Calculated properties

single-layer SnTe with the SnS-type structure (biaxial strain ε = +1%, relaxation started from a polar configuration) was studied in DFT (PBEsol) (remark: not checked against measurements; it has no polar well), where its calculated band gap Eg equals 0.62 eV.

Al- and W-codoped o-Hf0.5Zr0.5O2 (Pca2₁), Al at 6.25% and W at 3.12% of the cation sublattice (unstressed, disorder represented by a single Zr15Hf14Al2WO64 quasirandom cell) was studied in r2SCAN+rVV10 (remark: not checked against measurements), where its calculated band gap Eg (counting any defect levels) equals 2.96 eV.

Within DFT-LDA, GaN in the flat-layer P6_3/mmc-type hexagonal structure (planarity imposed), 8.33% of cation sites occupied by La (unstressed, disorder represented by a single Ga44La4N48 quasirandom cell) (remark: the same calculation in HSE06 missed its lab check) is found to have a calculated band gap Eg (counting any defect levels) of 1.45 eV.

a WS2(bottom)/MoS2(middle)/WS2(top) trilayer in AbA CaC AcA registry (bottom-up stacking notation, uppercase anions, strained into a commensurate 1×1 cell) was studied in HSE06 on r2SCAN+rVV10 geometries (remark: not checked against measurements), where its calculated band gap Eg equals 1.50 eV.

polar orthorhombic (space group No. 29) ZrO2 with Ge on 3.12% of cation sites and uncompensated V_O on 3.12% of the O sublattice (stress-free, one Zr31GeO62 SQS, homogeneous ferroelectric reversal, oxygen shifting across the cation planes via the Pbcm phase) was studied in HSE06 on r2SCAN+rVV10 geometries, where its calculated band gap Eg (at the transition state) equals 2.93 eV.

Sc-doped monoclinic Hf0.5Zr0.5O2 (P21/c) with Sc on 12.5% of cation sites and charge-compensating vacancies on 3.12% of O sites (unstressed, disorder represented by a single Hf14Zr14Sc4O62 quasirandom cell) was studied in HSE06 hybrid DFT (remark: not checked against measurements), where its calculated band gap Eg (counting any defect levels) equals 5.05 eV.

the (011) head-to-tail 90° domain wall in ferroelectric orthorhombic ZrO2 (Pca21) (a twin that exchanges b and c, by the operation (-a,c,b)) was studied in r2SCAN+rVV10 (remark: not checked against measurements), where its calculated band gap Eg (of a single domain, on the supercell's k-mesh) equals 4.40 eV, its calculated band gap Eg (with the walls, on the supercell's k-mesh) equals 4.03 eV, its VBM shift relative to a single domain equals 0.08 eV, its conduction band edge relative to a single domain's equals -0.29 eV and its size of the potential step across the wall equals 0.33 eV.

wurtzite AlN with Be on 12.5% of the cation sites and Si on 12.5% of the cation sites (stress-free, one quasi-random Al36Be6Si6N48 cell, lowest unconstrained path found for polarization reversal in 48 formula units) was studied in HSE06 on r2SCAN+rVV10 geometries, where its calculated band gap Eg (at the transition state) equals 4.68 eV.

Within optB86b-vdW, a 3-layer stack of GaSe in AbbA BccB CbbC stacking (sites lettered from the bottom, anions in capitals) (remark: not checked against measurements) is found to have a calculated band gap Eg of 1.24 eV.

monoclinic (P21/c) Hf0.5Zr0.5O2 with Ge on 6.25% of the cation sites (clamped to the polar phase's (001) plane at +2% biaxial strain, in its own lowest orientation, one quasi-random Hf15Zr15Ge2O64 cell) was studied in r2SCAN+rVV10 (remark: not checked against measurements), where its calculated band gap Eg (counting any defect levels) equals 4.19 eV.

rutile-phase TiO2 with 1 substitutional Ge on the Ti sublattice per 8-formula-unit supercell (epitaxial (001) film, 0% in-plane biaxial strain, C2/m symmetry) was studied in DD-PBE0 on r2SCAN+rVV10 geometries (remark: not checked against measurements), where its calculated band gap Eg equals 3.13 eV.

Within HSE06 hybrid DFT, monoclinic (P21/c) HfO2 with Ce on 12.5% of the cation sites, with the dopants filling adjacent cation planes in turn, normal to the polar phase's c axis (stress-free, Hf28Ce4O64 cell) (remark: not checked against measurements) is found to have a calculated band gap Eg (counting any defect levels) of 4.04 eV.

a monolayer of GaS atop a polar Ga2S3 monolayer isostructural with α-In2Se3 (1×1/1×1 stacking, polar layer strained to match, polarization pointing toward GaS on its tetrahedral side) was studied in rev-vdW-DF2 with spin-orbit coupling (remark: not checked against measurements), where its calculated band gap Eg equals 1.46 eV.

Within DFT-LDA, wurtzite Al0.75Sc0.25N with Y on 8.33% of the cation sites ((0001) film at +3% biaxial strain, one quasi-random Al32Sc12Y4N48 cell) (remark: the same calculation in HSE06 missed its lab check) is found to have a calculated band gap Eg (counting any defect levels) of 2.48 eV.

the 180° DW on (010) in o-HfO2 (Pca21) (Pbca-type wall configuration (polar layers in register, tetragonal pattern reversed) at a biaxial strain of +1% across the polar axis) was studied in r2SCAN+rVV10 (remark: not checked against measurements), where its calculated band gap Eg (of a single domain, on the supercell's k-mesh) equals 4.97 eV, its calculated band gap Eg (with the walls, on the supercell's k-mesh) equals 4.87 eV, its VBM shift relative to a single domain equals -0.01 eV and its conduction band edge relative to a single domain's equals -0.11 eV.

Within DFT-LDA, GaN (wurtzite), Nd content 8.33% of cation sites (unstressed, disorder represented by a single Ga44Nd4N48 quasirandom cell) (remark: the same calculation in HSE06 missed its lab check; 4f levels left out) is found to have a calculated band gap Eg (counting any defect levels) of 1.85 eV.

rock-salt GaN co-doped with 16.7 at.% Mg and 16.7 at.% Ti (cation basis) (unstressed, disorder represented by a single Ga32Mg8Ti8N48 quasirandom cell) was studied in HSE06 on r2SCAN+rVV10 geometries (remark: this method missed its lab check), where its calculated band gap Eg (counting any defect levels) equals 2.57 eV.

the polar Pca2₁ phase of Hf0.5Zr0.5O2 with 6.25 cat.% Ce (in-plane cell vectors of the polar phase's (111) plane scaled by -2% biaxial strain, own orientation of lowest energy, one special quasi-random Hf15Zr15Ce2O64 cell) was studied in r2SCAN+rVV10 (remark: not checked against measurements), where its calculated band gap Eg (counting any defect levels) equals 2.46 eV.

Within DFT-LDA, cation-deficient wurtzite AlN with 2.08% of cation sites vacant to compensate O on 6.25% of anion sites ((0001)-oriented layer strained +1% along both in-plane axes, Al47N45O3 cell) (remark: the same calculation in HSE06 missed its lab check) is found to have a calculated band gap Eg (counting any defect levels) of 3.36 eV.

Within HSE06 on r2SCAN+rVV10 geometries, (Pb, F) co-doped anatase TiO2 (1 Pb_Ti + 2 F_O in 8 f.u.) (lowest-energy configuration in the search, zero-stress geometry, symmetry P-42m) (remark: not checked against measurements) is found to have a calculated band gap Eg of 3.31 eV.

Within HSE06 on r2SCAN+rVV10 geometries, rock salt ZnO with Ca on 33.3% of the cation sites (stress-free, one quasi-random Zn32Ca16O48 cell) (remark: this method missed its lab check) is found to have a calculated band gap Eg (counting any defect levels) of 3.53 eV.

Y- and Ta-codoped o-HfO2 (Pca2₁), Y at 12.5% and Ta at 12.5% of the cation sublattice (unstressed, disorder represented by a single Hf24Y4Ta4O64 quasirandom cell) was studied in HSE06 on r2SCAN+rVV10 geometries (remark: not checked against measurements), where its calculated band gap Eg (counting any defect levels) equals 5.23 eV.

Te-doped m-HfO2 (P21/c), 6.25 cat% Te (unstressed, disorder represented by a single Hf30Te2O64 quasirandom cell) was studied in DFT-LDA (remark: not checked against measurements), where its calculated band gap Eg (counting any defect levels) equals 3.26 eV.

a 4-layer WSe2 homostructure with AbA CaC AcA CbC interlayer registry (atomic planes listed from the bottom, A/B/C for anions and a/b/c for cations) was studied in HSE06 on r2SCAN+rVV10 geometries (remark: not checked against measurements), where its calculated band gap Eg equals 1.67 eV.